DFT results

## BaAg₂SnS₂Se₂ (space group C2)
vdW-DF-C09 results
theoretical minimum direct energy gap: 0.939 eV

## NbPt₄Pd₂ (space group C2/m)
optPBE-vdW results
density of states within about 0.2 eV of the Fermi energy: 0.779 states/eV per atom

## CaY3Si8 (space group P-4m2), neutral Y vacancy (site 2 of 2), 48-atom cell, from the pure elements
PBEsol results
remark: doubtful
ΔEf: 3.23 eV

## Pt₃RhNi₂Al₆ (space group I4mm)
r2SCAN results
bulk modulus B: 181 GPa

## PbGe₂F₆ (space group C2/m), (010) facet, 10.4 Å thick
HSE06 results
theoretical minimum direct energy gap: 4.762 eV

## LaInO3 (space group P21/m), neutral O vacancy (site 1 of 3), 30-atom cell, from the pure elements
HSE06 results
ΔEf: 3.73 eV

## ordered Ag₂Te₀.₅SeS₁.₅ (space group C2/m)
r2SCAN results
average distance from Se to its 6 nearest neighbors: 2.768 angstrom
average distance from S to its 6 nearest neighbors: 2.709 angstrom

## BiSbAs₂Se₂ (space group C2/m)
MACE-MPA-0 (machine-learned potential) results
remark: doubtful: it includes the strain energy of another functional's geometry
mixing energy relative to BiAsSe and SbAsSe in the C2/m structure: -1.020 meV/atom

## chalcopyrite magnesium silicon diphosphide, point defect Ge_{P}, 1 of 20 replaced
PBEsol results
ΔE_sub: 1.89 eV

## SrMgLaIn (space group P4mm)
r2SCAN results
formation energy per atom: -0.34 eV/atom

## EuRu₂As₂ (space group I4/mmm), (101) facet, 7.7 Å thick
HSE06 results
density of states within about 0.2 eV of the Fermi energy: 0.379 states/eV per atom
spin polarisation in the vicinity of the Fermi level: 36.66 %
largest local magnetic moment (spin contribution): 6.976 μB

## NbMn₂S₆ (space group C2/m), freestanding sheet, 2-layer
r²SCAN+D3(BJ) results
magnetic moment: 0.58 μ_B/atom

## TaNbMoAl₉ (space group Cm), neutral point defect V_{Al} (next to 8 Al, 1 Mo and 3 Nb), 36 atoms per supercell
PBEsol results
density of states within about 0.4 eV of the Fermi energy: 0.271 states/eV per atom
cell spin magnetic moment: 0.000 μB
largest local magnetic moment (spin contribution): 0.000 μB

## Au₂In₂SnSb (space group P4̄m2)
r2SCAN results
a-axis length: 4.729 angstrom
c: 6.669 angstrom

## PuIn₃ (space group Pm3̄m), neutral point defect V_{Pu}, 32 atoms per supercell
PBEsol results
density of states within about 0.4 eV of the Fermi energy: 1.486 states/eV per atom
spin polarisation in the vicinity of the Fermi level: 0.91 %
cell spin magnetic moment: 4.773 μB
largest local magnetic moment (spin contribution): 5.254 μB

## Sc₂Ga₃AlN₆ (space group Cmmm), (010) facet, 19.2 Å thick
HSE06 results
theoretical minimum direct energy gap: 1.586 eV